Calculated properties

6H hexagonal perovskite Ba<sub>3</sub>SrTa<sub>2</sub>O<sub>9</sub>, neutral Sr-on-Ta antisite defect, 30-atom cell by HSEsol => cell spin magnetic moment 3 Bohr magnetons, largest single-site spin moment (m<sub>max</sub>) 0.846 Bohr magnetons
LaTaN<sub>2</sub>O (Pbcm), neutral Ta vacancy, 40-atom cell by DFT-PBEsol => cell spin magnetic moment 5 Bohr magnetons, largest single-site spin moment (m<sub>max</sub>) 0.666 Bohr magnetons
Ba4NiO6 (R-3c), neutral Ni interstitial, 44-atom cell by DFT-r2SCAN => cell spin magnetic moment 4 Bohr magnetons, largest single-site spin moment (m<sub>max</sub>) 1.366 Bohr magnetons
Cd7S4Se3 (R3), As substituting for S (site 1 of 2), 1 in 8 by DFT (LDA) (remark: doubtful) => cell spin magnetic moment 0.000 Bohr magnetons, largest single-site spin moment (m<sub>max</sub>) 0.000 Bohr magnetons
NiWO<sub>4</sub> (P2/c), Pt dopant on a Ni site, 1 in 4 by PBEsol+SOC (remark: doubtful: the moment doesn't fit the electron count, so bands are partly filled on this k-mesh) => cell spin magnetic moment 4.361 Bohr magnetons, largest single-site spin moment (m<sub>max</sub>) 1.359 Bohr magnetons, maximum absolute local orbital moment 0.143 Bohr magnetons
CaMg<sub>3</sub>O<sub>4</sub> (Cmmm), Bi dopant on a Ca site, 1 in 6 by optPBE-vdW => cell spin magnetic moment 1 Bohr magnetons, largest single-site spin moment (m<sub>max</sub>) 0.291 Bohr magnetons
YSc<sub>7</sub>N<sub>8</sub> (P4/mmm), C dopant on a N site (site 3 of 5), 6.25% C by vdW-DF2 (remark: doubtful) => cell spin magnetic moment 0.123 Bohr magnetons, largest single-site spin moment (m<sub>max</sub>) 0.029 Bohr magnetons
wurtzite CdSe (P6<sub>3</sub>mc), W dopant on a Cd site, 1 in 18 by DFT-HSE06 (remark: doubtful) => cell spin magnetic moment 2 Bohr magnetons, largest single-site spin moment (m<sub>max</sub>) 1.530 Bohr magnetons
MgY2O4 (Imma), neutral Mg vacancy, 28-atom cell by mBJ => cell spin magnetic moment 2 Bohr magnetons, largest single-site spin moment (m<sub>max</sub>) 0.488 Bohr magnetons
rutile GeO<sub>2</sub>, Ir dopant on a Ge site, 1 in 8 by optB88-vdW => cell spin magnetic moment 1.031 Bohr magnetons, largest single-site spin moment (m<sub>max</sub>) 0.588 Bohr magnetons
AgZn2InTe4 (I-42m), Pb substituting for In, 1 in 4 by DFT (LDA) (remark: doubtful) => cell spin magnetic moment 0.497 Bohr magnetons, largest single-site spin moment (m<sub>max</sub>) 0.097 Bohr magnetons
zircon-type YVO<sub>4</sub>, Br dopant on an O site, 1 in 24 by DFT-r2SCAN => cell spin magnetic moment 1.002 Bohr magnetons, largest single-site spin moment (m<sub>max</sub>) 0.886 Bohr magnetons
Cs<sub>2</sub>CuMnCl<sub>6</sub> (I4/mmm), neutral H in an interstitial position, 30-atom cell by OFR2 => cell spin magnetic moment 13 Bohr magnetons, largest single-site spin moment (m<sub>max</sub>) 4.281 Bohr magnetons
YAlGe<sub>2</sub>O<sub>7</sub> (C2), neutral Ge vacancy, 33-atom cell by DFT-PBEsol => cell spin magnetic moment 4 Bohr magnetons, largest single-site spin moment (m<sub>max</sub>) 1.078 Bohr magnetons
ZnN<sub>2</sub>O<sub>6</sub> (Pa-3), Si dopant on a N site, 1 in 8 by DFT-PBEsol => cell spin magnetic moment 0.995 Bohr magnetons, largest single-site spin moment (m<sub>max</sub>) 0.111 Bohr magnetons
ordered Mg<sub>0.25</sub>Hg<sub>0.25</sub>Zn<sub>0.5</sub>S (R3m), I dopant on a S site (next to 1 Hg and 3 Mg), 1 in 16 by DFT-r2SCAN (remark: doubtful) => cell spin magnetic moment 0.333 Bohr magnetons, largest single-site spin moment (m<sub>max</sub>) 0.033 Bohr magnetons